Formula & Space group & Case & Method & Remark & Result \\
\hline
MnAg₃Zn₄ & P4/mmm, no. 123 & - & TPSS & - & electronic DOS in a window of about ±0.2 eV centered on the Fermi energy 0.354 states/eV per atom; DOS spin polarization near EF -17.01 %; maximum local spin moment 2.963 μB \\
V2MoO6 & P-31m & - & DFT-PBEsol & - & electronic DOS in a window of about ±0.2 eV centered on the Fermi energy 0.466 states/eV per atom; DOS spin polarization near EF 36.82 %; maximum local spin moment 1.287 μB \\
body-centered cubic tin & - & at 1.5 GPa & DFT (LDA) & - & electronic DOS in a window of about ±0.2 eV centered on the Fermi energy 0.577 states/eV per atom; mean carrier speed at the Fermi energy 14.71 10⁵ m/s \\
Hf₅Ga₂C₃ & R3̄m, no. 166 & - & DFT (r2SCAN) & - & electronic DOS in a window of about ±0.2 eV centered on the Fermi energy 0.244 states/eV per atom \\
Ba₂AlPbS₆ & P4/mmm, no. 123 & - & SCAN+rVV10 & - & electronic DOS in a window of about ±0.2 eV centered on the Fermi energy 0.654 states/eV per atom \\
Ga2AlN2P & P3m1 & - & PBEsol+D3(BJ) & - & electronic DOS in a window of about ±0.2 eV centered on the Fermi energy 0.084 states/eV per atom \\
ZrVSe4 & P2/m & - & OFR2 & - & electronic DOS in a window of about ±0.2 eV centered on the Fermi energy 0.428 states/eV per atom; DOS spin polarization near EF 71.52 %; maximum local spin moment 1.329 μB \\
LiMnBi & P4/nmm, no. 129 & - & hybrid DFT (HSE06) & not the ground state & electronic DOS in a window of about ±0.2 eV centered on the Fermi energy 0.084 states/eV per atom; DOS spin polarization near EF -19.03 %; maximum local spin moment 4.619 μB \\
YBi (yttrium bismuthide) & Pm3̄m, no. 221 & - & DFT-PBEsol & - & electronic DOS in a window of about ±0.2 eV centered on the Fermi energy 1.094 states/eV per atom \\
Ba₂PdNiSb₂ & P6̄m2, no. 187 & +2.4% biaxial strain in the (0001) plane, other dimensions held & v2-sregTM & - & electronic DOS in a window of about ±0.2 eV centered on the Fermi energy 0.776 states/eV per atom; DOS spin polarization near EF -33.32 %; maximum local spin moment 0.344 μB \\
CaNi₂AlSi & I4̄m2, no. 119 & on the lattice of CaNi2AlGa & DFT (r2SCAN) & - & electronic DOS in a window of about ±0.2 eV centered on the Fermi energy 0.556 states/eV per atom \\
MoAl & Pmma, no. 51 & - & WC & - & electronic DOS in a window of about ±0.2 eV centered on the Fermi energy 0.561 states/eV per atom; mean carrier speed at the Fermi energy 5.206 10⁵ m/s \\
Cu4Zn5 & I4/mmm & +1% biaxial strain in the (001) plane & vdW-DF-C09 & - & electronic DOS in a window of about ±0.2 eV centered on the Fermi energy 0.218 states/eV per atom \\
Ca₂CuRh₃ & R3̄m, no. 166 & - & DFT-PBEsol & - & electronic DOS in a window of about ±0.2 eV centered on the Fermi energy 0.996 states/eV per atom \\
TiReFe₄ & F4̄3m, no. 216 & - & DFT-PBEsol & - & electronic DOS in a window of about ±0.2 eV centered on the Fermi energy 1.436 states/eV per atom; DOS spin polarization near EF 12.29 %; maximum local spin moment 1.111 μB \\
TlAlPAs & I4₁md, no. 109 & - & DFT (LDA) & - & electronic DOS in a window of about ±0.2 eV centered on the Fermi energy 0.412 states/eV per atom \\
HfZrSnSe₆ & P3m1, no. 156 & at 0.5 GPa & optB88-vdW & - & electronic DOS in a window of about ±0.2 eV centered on the Fermi energy 0.396 states/eV per atom \\
BaZnPb2 & I4/mmm & +1% uniaxial strain along [110] & DFT (r2SCAN) & - & electronic DOS in a window of about ±0.2 eV centered on the Fermi energy 0.470 states/eV per atom; total energy per atom referenced to zero strain 0.163 meV atom⁻¹; uniaxial stress (tension positive) 0.427 GPa \\
Zr₂Cu₃AgSn₄ & C222, no. 21 & - & revTPSS & - & electronic DOS in a window of about ±0.2 eV centered on the Fermi energy 0.428 states/eV per atom \\
rock-salt cadmium selenide & - & +0.75% uniaxial strain along [001] & MS2 & - & electronic DOS in a window of about ±0.2 eV centered on the Fermi energy 0.228 states/eV per atom; mean carrier speed at the Fermi energy 3.428 10⁵ m/s; total energy per atom referenced to zero strain 0.348 meV atom⁻¹; uniaxial stress (tension positive) 0.671 GPa \\
Nb₂Ru₃IrCo₂ & Pmm2, no. 25 & at 15 GPa & DFT-PBEsol & - & electronic DOS in a window of about ±0.2 eV centered on the Fermi energy 0.905 states/eV per atom \\
TiSnS₂Se₂ & C2/m, no. 12 & +1.6% biaxial strain in the (100) plane, other dimensions held & vdW-DF & - & electronic DOS in a window of about ±0.2 eV centered on the Fermi energy 0.252 states/eV per atom \\
Ti₂O (dititanium oxide) & P4₂/mnm, no. 136 & - & DFT (r2SCAN) & - & electronic DOS in a window of about ±0.2 eV centered on the Fermi energy 0.598 states/eV per atom \\
SnPtS₂Te₂ & P2/m, no. 10 & on the lattice of TiPtS2Te2 & r2SCAN+D3(BJ) & - & electronic DOS in a window of about ±0.2 eV centered on the Fermi energy 0.250 states/eV per atom \\
Al₂Ga₂Se₃Te₃ & P2/m, no. 10 & - & rev-vdW-DF2 & - & electronic DOS in a window of about ±0.2 eV centered on the Fermi energy 0.269 states/eV per atom \\
LiCu₂F₆ & P321, no. 150 & - & TPSS & - & electronic DOS in a window of about ±0.2 eV centered on the Fermi energy 0.251 states/eV per atom; DOS spin polarization near EF -99.49 %; maximum local spin moment 0.980 μB \\
CuNi₂IO₆ & R3, no. 146 & - & DFT-PBEsol & - & electronic DOS in a window of about ±0.2 eV centered on the Fermi energy 0.512 states/eV per atom; DOS spin polarization near EF -59.85 % \\
Nb₄Mo₃Ru₂ & P3̄m1, no. 164 & - & vdW-DF-cx & - & electronic DOS in a window of about ±0.2 eV centered on the Fermi energy 0.663 states/eV per atom \\
rutile tantalum dioxide & P4₂/mnm, no. 136 & -2.4% biaxial strain in the (110) plane & DFT (r2SCAN) & - & electronic DOS in a window of about ±0.2 eV centered on the Fermi energy 0.325 states/eV per atom; total energy per atom referenced to zero strain 31.63 meV atom⁻¹; average in-plane normal stress (+ tensile, − compressive) -18.66 GPa \\
CeCu₂Si₂ & I4/mmm, no. 139 & - & PBEsol+D3(BJ) & - & electronic DOS in a window of about ±0.2 eV centered on the Fermi energy 1.092 states/eV per atom \\
Ti4PtAl5 & P4/mmm & - & hybrid DFT (HSE06) & - & electronic DOS in a window of about ±0.2 eV centered on the Fermi energy 0.402 states/eV per atom \\
Sr₂ScAuS₆ & Fm3̄m, no. 225 & - & DFT (LDA) & - & electronic DOS in a window of about ±0.2 eV centered on the Fermi energy 0.598 states/eV per atom \\